| compound | symmetry | method | D(E) averaged from about 0.2 eV below to about 0.2 eV above E_F [states/eV per atom] |
|---|---|---|---|
| V5W4Cr | P4/mmm | GGA-PBEsol | 0.835 |